acac* + H2O* → Hacac* + OH* on Ir(100) (Hacac: acetylacetone (enol), acac: acetylacetonate) was studied in harmonic transition-state theory on optB88-vdW//rev-vdW-DF2 (remark: the same calculation in rev-vdW-DF2 missed its lab check on barriers), where its log10 of the forward rate constant in s⁻¹ at 200 °C, per site at unit coverages equals 5.9, its log10 of the forward rate constant in s⁻¹ at 300 °C, per site at unit coverages equals 6.8, its log10 of the forward rate constant in s⁻¹ at 400 °C, per site at unit coverages equals 7.4 and its log10 of the site-normalized backward rate constant in s⁻¹ at unit coverages, 300 °C equals 6.2.
the reaction CH2CHNH2* → CHCHNH2* + H* on Al-terminated NiAl(100) was studied in harmonic transition-state theory on RPBE//rev-vdW-DF2, where its decadic logarithm of the forward rate coefficient in s⁻¹ at 200 °C equals -0.5, its decadic logarithm of the forward rate coefficient in s⁻¹ at 300 °C equals 1.9, its decadic logarithm of the forward rate coefficient in s⁻¹ at 400 °C equals 3.6, its log10 of the site-normalized backward rate constant in s⁻¹ at unit coverages, 300 °C equals -0.3 and its common logarithm of the reaction probability per molecule striking the surface from the gas at 300 °C equals -1.8.
the reaction Ni(dmap)2* → Ni(CH3N(CH3)CH2C(CH3)O)(dmap)* + H* on Ni/Si-terminated NiSi(111) (dmap: 1-dimethylamino-2-propoxide) was studied in harmonic transition-state theory on RPBE//rev-vdW-DF2, where its decadic logarithm of the forward rate coefficient in s⁻¹ at 200 °C equals -7.5, its decadic logarithm of the forward rate coefficient in s⁻¹ at 300 °C equals -4.0, its decadic logarithm of the forward rate coefficient in s⁻¹ at 400 °C equals -1.5, its log10 of the site-normalized backward rate constant in s⁻¹ at unit coverages, 300 °C equals 6.1 and its common logarithm of the reaction probability per molecule striking the surface from the gas at 300 °C equals 0.0.
the reaction SiH2I2* → SiH2I* + I* on Si-terminated PtSi(011) (axes b < a < c) precovered with 15.8 Si per nm² (lateral cell area: 1.58 nm²) was studied in harmonic transition-state theory on r²SCAN+rVV10//rev-vdW-DF2 (remark: the same calculation in rev-vdW-DF2 missed its lab check on clean surfaces' barriers; the search may have missed a lower arrangement of the layer), where its decadic logarithm of the forward rate coefficient in s⁻¹ at 200 °C equals 9.7, its decadic logarithm of the forward rate coefficient in s⁻¹ at 300 °C equals 10.1, its decadic logarithm of the forward rate coefficient in s⁻¹ at 400 °C equals 10.4 and its common logarithm of the reaction probability per molecule striking the surface from the gas at 300 °C equals -1.6.
Within harmonic transition-state theory on RPBE//rev-vdW-DF2, the reaction Ru(EtCp)2* → Ru(EtCp)* + (EtCp)* on Ru(10-15) precovered with 11.8 H per nm² (lateral cell area: 1.69 nm²) (remark: an adsorbate's ring lies on the surface, and has nearly left its metal; an adsorbed state may be short-lived; may be too fast, as any rise to the separated fragments isn't counted; the reactant is unbound in this method, so this means little) is found to have a decadic logarithm of the forward rate coefficient in s⁻¹ at 200 °C of 7.4, a decadic logarithm of the forward rate coefficient in s⁻¹ at 300 °C of 8.4 and a decadic logarithm of the forward rate coefficient in s⁻¹ at 400 °C of 9.1.
the reaction AlCpI2* → AlI2* + (Cp)* on Al-terminated Ni2Al3(10-11) was studied in harmonic transition-state theory on RPBE//rev-vdW-DF2 (remark: an adsorbate's ring lies on the surface, and has nearly left its metal), where its decadic logarithm of the forward rate coefficient in s⁻¹ at 200 °C equals 6.1, its decadic logarithm of the forward rate coefficient in s⁻¹ at 300 °C equals 7.3 and its decadic logarithm of the forward rate coefficient in s⁻¹ at 400 °C equals 8.2.
MoCl5(ads) → MoCl4(ads) + Cl(ads) on Si-terminated Mo3Si(110), N(CH3)2-precovered at 3.0 nm⁻² (lateral cell area: 1.35 nm²) was studied in harmonic transition-state theory on optB88-vdW//rev-vdW-DF2 (remark: the same calculation in rev-vdW-DF2 missed its lab check on clean surfaces' barriers; the layer rearranges into a higher form than its reference, and a lower one may exist; may be too fast, as any rise to the separated fragments isn't counted), where its decadic logarithm of the forward rate coefficient in s⁻¹ at 200 °C equals 11.0, its decadic logarithm of the forward rate coefficient in s⁻¹ at 300 °C equals 11.3, its decadic logarithm of the forward rate coefficient in s⁻¹ at 400 °C equals 11.6 and its decadic logarithm of the reactive sticking coefficient at 300 °C in the absence of blocking by the layer equals 0.0.
CNH2(ads) → CNH(ads) + H(ads) on Al/Cu-terminated θ-CuAl2(101) was studied in harmonic transition-state theory on rev-vdW-DF2 (remark: this method missed its lab check on barriers), where its decadic logarithm of the forward rate coefficient in s⁻¹ at 200 °C equals 4.8, its decadic logarithm of the forward rate coefficient in s⁻¹ at 300 °C equals 6.3, its decadic logarithm of the forward rate coefficient in s⁻¹ at 400 °C equals 7.4 and its log10 of the site-normalized backward rate constant in s⁻¹ at unit coverages, 300 °C equals 3.8.
the dissociation of adsorbed MoOCl4 into adsorbed MoCl4 and O on CO-precovered Mo(110) (5.3 CO per nm²) (lateral cell area: 1.12 nm²) was studied in harmonic transition-state theory on r²SCAN+rVV10//rev-vdW-DF2 (remark: the same calculation in rev-vdW-DF2 missed its lab check on clean surfaces' barriers; a pose with a barely broken bond is lower; an adsorbed state may be short-lived; it may split as it lands; the saddle has no imaginary mode on a rigid slab; the layer rearranges into a higher form than its reference, and a lower one may exist; may be too fast, as any rise to the separated fragments isn't counted; further bonds break past the saddle), where its decadic logarithm of the forward rate coefficient in s⁻¹ at 200 °C equals 12.0, its decadic logarithm of the forward rate coefficient in s⁻¹ at 300 °C equals 12.0 and its decadic logarithm of the forward rate coefficient in s⁻¹ at 400 °C equals 12.1.
the reaction AlH3Cl* → AlH2Cl* + H* on Al-terminated D023-ZrAl3(110) was studied in harmonic transition-state theory on rev-vdW-DF2 (remark: this method missed its lab check on barriers), where its decadic logarithm of the forward rate coefficient in s⁻¹ at 200 °C equals 13.0, its decadic logarithm of the forward rate coefficient in s⁻¹ at 300 °C equals 13.1, its decadic logarithm of the forward rate coefficient in s⁻¹ at 400 °C equals 13.1 and its log10 of the site-normalized backward rate constant in s⁻¹ at unit coverages, 300 °C equals 9.9.
Within harmonic transition-state theory on RPBE//rev-vdW-DF2, the Langmuir–Hinshelwood step Al(N(CH3)2)2* + Ti(CH3)Cl3* → Al(N(CH3)2)2Cl* + Ti(CH3)Cl2* on the Al-terminated Al3Ti(110) slab is found to have a log10 of the forward rate constant in s⁻¹ at 200 °C, per site at unit coverages of 3.9, a log10 of the forward rate constant in s⁻¹ at 300 °C, per site at unit coverages of 5.4, a log10 of the forward rate constant in s⁻¹ at 400 °C, per site at unit coverages of 6.5 and a log10 of the site-normalized backward rate constant in s⁻¹ at unit coverages, 300 °C of 6.3.
the reaction Cu(CH3CH(CH3)NC(CH2)NCH(CH3)CH3)* → Cu* + CH3CH(CH3)NC(CH2)NCH(CH3)CH3* on Al/Cu-terminated η2-CuAl(001) (axes b < c < a) was studied in harmonic transition-state theory on rev-vdW-DF2 (remark: this method missed its lab check on barriers), where its decadic logarithm of the forward rate coefficient in s⁻¹ at 200 °C equals 3.2, its decadic logarithm of the forward rate coefficient in s⁻¹ at 300 °C equals 5.0, its decadic logarithm of the forward rate coefficient in s⁻¹ at 400 °C equals 6.2 and its log10 of the site-normalized backward rate constant in s⁻¹ at unit coverages, 300 °C equals 5.2.
PF2O* dissociation to PFO* + F* at the (111) surface of platinum was studied in harmonic transition-state theory on RPBE//rev-vdW-DF2, where its decadic logarithm of the forward rate coefficient in s⁻¹ at 200 °C equals -5.7, its decadic logarithm of the forward rate coefficient in s⁻¹ at 300 °C equals -2.5, its decadic logarithm of the forward rate coefficient in s⁻¹ at 400 °C equals -0.2 and its log10 of the site-normalized backward rate constant in s⁻¹ at unit coverages, 300 °C equals 6.7.
IrH(PF3)4(ads) → IrH(PF3)3(ads) + PF3(ads) on IrSi(011) with Si termination, axes b < a < c was studied in harmonic transition-state theory on RPBE//rev-vdW-DF2 (remark: the reactant is unbound in this method, so this means little), where its decadic logarithm of the forward rate coefficient in s⁻¹ at 200 °C equals 8.7, its decadic logarithm of the forward rate coefficient in s⁻¹ at 300 °C equals 9.4 and its decadic logarithm of the forward rate coefficient in s⁻¹ at 400 °C equals 9.9.
the reaction Zr(N(CH3)2)3(Cp)* + H* → Zr(N(CH3)2)2(Cp)* + HN(CH3)2* on Si-terminated ZrSi2(021) (axes c < a < b) was studied in harmonic transition-state theory on r²SCAN+rVV10//rev-vdW-DF2 (remark: the same calculation in rev-vdW-DF2 missed its lab check on barriers; the saddle is only one stage's, and another may be higher; DFT didn't follow the whole path), where its log10 of the forward rate constant in s⁻¹ at 200 °C, per site at unit coverages equals -3.0, its log10 of the forward rate constant in s⁻¹ at 300 °C, per site at unit coverages equals -0.4, its log10 of the forward rate constant in s⁻¹ at 400 °C, per site at unit coverages equals 1.3 and its log10 of the site-normalized backward rate constant in s⁻¹ at unit coverages, 300 °C equals -7.4.
Within harmonic transition-state theory on r²SCAN+rVV10//rev-vdW-DF2, the reaction Co(tmeda)(C2H4)Cl* → Co(tmeda)Cl* + C2H4* on Co(0001) (tmeda: tetramethylethylenediamine) (remark: the same calculation in rev-vdW-DF2 missed its lab check on barriers; a bond is so stretched that an adsorbate may be little more than its pieces; its magnetic state may differ from rev-vdW-DF2's; only an estimate, as no saddle converged) is found to have a decadic logarithm of the forward rate coefficient in s⁻¹ at 200 °C of 13.0, a decadic logarithm of the forward rate coefficient in s⁻¹ at 300 °C of 12.9 and a decadic logarithm of the forward rate coefficient in s⁻¹ at 400 °C of 12.8.
the reaction SiH3CH3* → CH3* + SiH3* on Si-terminated NbSi2(10-12) precovered with 6.5 Br per nm² (1.53 nm² cell) was studied in harmonic transition-state theory on r²SCAN+rVV10//rev-vdW-DF2 (remark: the same calculation in rev-vdW-DF2 missed its lab check on clean surfaces' barriers; the surface itself rearranges; an adsorbed state may be short-lived; the layer rearranges into a higher form than its reference, and a lower one may exist), where its decadic logarithm of the forward rate coefficient in s⁻¹ at 200 °C equals -8.4, its decadic logarithm of the forward rate coefficient in s⁻¹ at 300 °C equals -5.1 and its decadic logarithm of the forward rate coefficient in s⁻¹ at 400 °C equals -2.9.
Within harmonic transition-state theory on r²SCAN+rVV10//rev-vdW-DF2, the reaction Ti(CH3)2Cp2* → Ti(cyclo[CCHCHCHCH])(CH3)2(Cp)* + H* on Si-terminated C54-TiSi2(111) precovered with 2.8 (Cp) per nm² (lateral cell area: 1.82 nm²) (remark: the same calculation in rev-vdW-DF2 missed its lab check on clean surfaces' barriers; the surface itself rearranges; may be too fast, as any rise to the separated fragments isn't counted) is found to have a decadic logarithm of the forward rate coefficient in s⁻¹ at 200 °C of -5.8, a decadic logarithm of the forward rate coefficient in s⁻¹ at 300 °C of -2.9, a decadic logarithm of the forward rate coefficient in s⁻¹ at 400 °C of -0.9 and a decadic logarithm of the reactive sticking coefficient at 300 °C in the absence of blocking by the layer of -13.2.
the reaction AlH(Cp)* → Al(Cp)* + H* on Al/Ru-terminated RuAl(110) was studied in harmonic transition-state theory on optB88-vdW//rev-vdW-DF2 (remark: the same calculation in rev-vdW-DF2 missed its lab check on barriers; an adsorbate's ring lies on the surface, and has nearly left its metal), where its decadic logarithm of the forward rate coefficient in s⁻¹ at 200 °C equals 11.9, its decadic logarithm of the forward rate coefficient in s⁻¹ at 300 °C equals 12.1 and its decadic logarithm of the forward rate coefficient in s⁻¹ at 400 °C equals 12.3.
the splitting of surface-bound CoCl2 into surface-bound CoCl and Cl on the Co/Si-terminated (100) face of CoSi already carrying 13.7 adsorbed silicon atoms per square nanometer (lateral cell area: 1.17 nm²) was studied in harmonic transition-state theory on RPBE//rev-vdW-DF2 (remark: it may split as it lands; the saddle has no imaginary mode on a rigid slab), where its decadic logarithm of the forward rate coefficient in s⁻¹ at 200 °C equals 12.9, its decadic logarithm of the forward rate coefficient in s⁻¹ at 300 °C equals 12.9 and its decadic logarithm of the forward rate coefficient in s⁻¹ at 400 °C equals 12.8.
the reaction SiH3N(CH3)2* → SiH2N(CH3)2* + H* on Si-terminated TaSi2(10-12) precovered with 3.9 N(CH3)2 per nm² (1.53 nm² cell) was studied in harmonic transition-state theory on optB88-vdW//rev-vdW-DF2 (remark: the same calculation in rev-vdW-DF2 missed its lab check on clean surfaces' barriers; an adsorbed state may be short-lived; it may split as it lands; the layer rearranges into a higher form than its reference, and a lower one may exist; no saddle, as the path falls straight to the products; may be too fast, as any rise to the separated fragments isn't counted), where its decadic logarithm of the forward rate coefficient in s⁻¹ at 200 °C equals 8.1, its decadic logarithm of the forward rate coefficient in s⁻¹ at 300 °C equals 8.4 and its decadic logarithm of the forward rate coefficient in s⁻¹ at 400 °C equals 8.6.
Within harmonic transition-state theory on r²SCAN+rVV10//rev-vdW-DF2, the reaction SiH3N(CH3)2* → N(CH3)2* + SiH3* on Si-terminated tetragonal MoSi2(112) precovered with 4.0 N(CH3)2 per nm² (1.24 nm² cell) (remark: the same calculation in rev-vdW-DF2 missed its lab check on clean surfaces' barriers; the surface itself rearranges; DFT didn't follow the whole path; may be too fast, as any rise to the separated fragments isn't counted) is found to have a decadic logarithm of the forward rate coefficient in s⁻¹ at 200 °C of -6.2, a decadic logarithm of the forward rate coefficient in s⁻¹ at 300 °C of -3.4, a decadic logarithm of the forward rate coefficient in s⁻¹ at 400 °C of -1.4 and a decadic logarithm of the reactive sticking coefficient at 300 °C in the absence of blocking by the layer of -16.6.
the reaction Rh(hfac)(CO)2* + O* → Rh(CF3C(O)CC(CF3)O)(CO)2* + OH* on Rh(211) precovered with 5.6 O per nm² (1.78 nm² cell, hfac: hexafluoroacetylacetonate) was studied in harmonic transition-state theory on optB88-vdW//rev-vdW-DF2 (remark: the same calculation in rev-vdW-DF2 missed its lab check on clean surfaces' barriers; the layer rearranges into a higher form than its reference, and a lower one may exist; may be too fast, as any rise to the separated fragments isn't counted), where its log10 of the forward rate constant in s⁻¹ at 200 °C, per site at unit coverages equals -7.8, its log10 of the forward rate constant in s⁻¹ at 300 °C, per site at unit coverages equals -4.1 and its log10 of the forward rate constant in s⁻¹ at 400 °C, per site at unit coverages equals -1.5.
the reaction Al(CH3)(Cp)* → Al(CH3)* + (Cp)* on Al/Rh-terminated RhAl(110) was studied in harmonic transition-state theory on r²SCAN+rVV10//rev-vdW-DF2 (remark: the same calculation in rev-vdW-DF2 missed its lab check on barriers; an adsorbate's ring lies on the surface, and has nearly left its metal), where its decadic logarithm of the forward rate coefficient in s⁻¹ at 200 °C equals 9.7, its decadic logarithm of the forward rate coefficient in s⁻¹ at 300 °C equals 10.3 and its decadic logarithm of the forward rate coefficient in s⁻¹ at 400 °C equals 10.8.
Within harmonic transition-state theory on r²SCAN+rVV10//rev-vdW-DF2, CH3CHCH2(ads) → CH2CHCH2(ads) + H(ads) on TiN(100) with mixed N/Ti termination (remark: the same calculation in rev-vdW-DF2 missed its lab check on barriers) is found to have a decadic logarithm of the forward rate coefficient in s⁻¹ at 200 °C of 1.5, a decadic logarithm of the forward rate coefficient in s⁻¹ at 300 °C of 3.3, a decadic logarithm of the forward rate coefficient in s⁻¹ at 400 °C of 4.6, a log10 of the site-normalized backward rate constant in s⁻¹ at unit coverages, 300 °C of 4.6 and a common logarithm of the reaction probability per molecule striking the surface from the gas at 300 °C of -7.8.
Within harmonic transition-state theory on r²SCAN+rVV10//rev-vdW-DF2, the reaction Si3H8* → SiH3SiHSiH3* + H* on Si-terminated CoSi2(111) precovered with 2.7 Me-amd per nm² (1.49 nm² cell, Me-amd: N,N'-dimethylacetamidinate) (remark: the same calculation in rev-vdW-DF2 missed its lab check on clean surfaces' barriers; the layer has a lower arrangement that the search missed; the surface itself rearranges; the layer rearranges into a higher form than its reference, and a lower one may exist) is found to have a decadic logarithm of the forward rate coefficient in s⁻¹ at 200 °C of 4.0, a decadic logarithm of the forward rate coefficient in s⁻¹ at 300 °C of 5.4, a decadic logarithm of the forward rate coefficient in s⁻¹ at 400 °C of 6.5 and a decadic logarithm of the reactive sticking coefficient at 300 °C in the absence of blocking by the layer of -7.2.
the reaction Ta(CH3)3Cl2* → Ta(CH3)2Cl2* + CH3* on Al-terminated Al3Ta(110) precovered with 17.2 H per nm² (1.4 nm² cell) was studied in harmonic transition-state theory on optB88-vdW//rev-vdW-DF2 (remark: the same calculation in rev-vdW-DF2 missed its lab check on clean surfaces' barriers; the surface itself rearranges; the layer rearranges into a higher form than its reference, and a lower one may exist; the search may have missed a lower arrangement of the layer; may include a further rebuilding of the surface; only an estimate, as no saddle converged; may be too fast, as any rise to the separated fragments isn't counted; DFT didn't follow the whole path), where its decadic logarithm of the forward rate coefficient in s⁻¹ at 200 °C equals 2.0, its decadic logarithm of the forward rate coefficient in s⁻¹ at 300 °C equals 3.8 and its decadic logarithm of the forward rate coefficient in s⁻¹ at 400 °C equals 5.1.
Within harmonic transition-state theory on r²SCAN+rVV10//rev-vdW-DF2, the reaction Mo(PF3)5* → Mo(PF3)4* + PF3* on Si-terminated Mo5Si3(110) (remark: the same calculation in rev-vdW-DF2 missed its lab check on barriers) is found to have a decadic logarithm of the forward rate coefficient in s⁻¹ at 200 °C of 6.6, a decadic logarithm of the forward rate coefficient in s⁻¹ at 300 °C of 7.8, a decadic logarithm of the forward rate coefficient in s⁻¹ at 400 °C of 8.6 and a log10 of the site-normalized backward rate constant in s⁻¹ at unit coverages, 300 °C of -3.8.
Within harmonic transition-state theory on RPBE//rev-vdW-DF2, the conversion of cyclo[CH(SiCl2)CHCHCHCH](ads) to Cp(ads) and SiCl2(ads) on HfSi(210) terminated by silicon (cell setting b < c < a) is found to have a decadic logarithm of the forward rate coefficient in s⁻¹ at 200 °C of 8.3, a decadic logarithm of the forward rate coefficient in s⁻¹ at 300 °C of 9.2, a decadic logarithm of the forward rate coefficient in s⁻¹ at 400 °C of 9.8 and a log10 of the site-normalized backward rate constant in s⁻¹ at unit coverages, 300 °C of 6.1.
the reaction Hf(N(CH3)2)3(NH2)(Cp)* + H* → Hf(N(CH3)2)2(NH2)(Cp)* + HN(CH3)2* on Hf/N-terminated HfN(100) was studied in harmonic transition-state theory on rev-vdW-DF2 (remark: this method missed its lab check on barriers; a much lower path may exist), where its log10 of the forward rate constant in s⁻¹ at 200 °C, per site at unit coverages equals -6.0, its log10 of the forward rate constant in s⁻¹ at 300 °C, per site at unit coverages equals -2.6, its log10 of the forward rate constant in s⁻¹ at 400 °C, per site at unit coverages equals -0.3 and its log10 of the site-normalized backward rate constant in s⁻¹ at unit coverages, 300 °C equals -2.6.
dissociation of adsorbed SiH2Cl2 into SiHCl2* and H* on the Ru/Si-terminated (110) surface of CsCl-type RuSi at an O precoverage of 12.3 nm⁻² (lateral cell area: 0.97 nm²) was studied in harmonic transition-state theory on rev-vdW-DF2 (remark: this method missed its lab check on clean surfaces' barriers; the surface itself rearranges; it may split as it lands; the layer has a lower arrangement that the search missed; the search may have missed a lower arrangement of the layer; may include a further rebuilding of the surface; no saddle, and the path may rise further), where its decadic logarithm of the forward rate coefficient in s⁻¹ at 200 °C equals 6.7, its decadic logarithm of the forward rate coefficient in s⁻¹ at 300 °C equals 7.5 and its decadic logarithm of the forward rate coefficient in s⁻¹ at 400 °C equals 8.1.
the dissociation of adsorbed CH3C(O)CHCCH2 to adsorbed CH3C(O)CHCCH and H on Sc/Si-terminated ScSi(010) (unit cell with c < a < b) was studied in harmonic transition-state theory on rev-vdW-DF2 (remark: this method missed its lab check on barriers), where its decadic logarithm of the forward rate coefficient in s⁻¹ at 200 °C equals 4.9, its decadic logarithm of the forward rate coefficient in s⁻¹ at 300 °C equals 6.3, its decadic logarithm of the forward rate coefficient in s⁻¹ at 400 °C equals 7.3, its log10 of the site-normalized backward rate constant in s⁻¹ at unit coverages, 300 °C equals 5.1 and its common logarithm of the reaction probability per molecule striking the surface from the gas at 300 °C equals 0.0.